Within LDA, La₂Se₃ (space group P-3m1) is found to have a volume of 28.1 Å³ per atom.

Ti₂AlC MAX phase (space group P6₃/mmc) was studied in r²SCAN, where its density of states within about 0.2 eV of the Fermi level equals 0.324 states/eV per atom.

SrAl₂Si₂ (space group P-3m1) was studied in GGA-PBEsol, where its density of states within about 0.2 eV of the Fermi level equals 0.150 states/eV per atom, its Drude plasma energy (mean over directions) equals 2.075 eV, its Drude plasma energy (along c) equals 1.398 eV, its resistivity times mean free path, ρλ (mean over directions) equals 58.17 10⁻¹⁶ Ω m², its resistivity times mean free path, ρλ (in the basal plane) equals 48.08 10⁻¹⁶ Ω m² and its resistivity times mean free path, ρλ (along c) equals 100.3 10⁻¹⁶ Ω m².

Within GGA-PBEsol, GeC (space group R-3m) ((0001) in-plane biaxial strain of -1.2%) is found to have a volume of 12.0 Å³ per atom.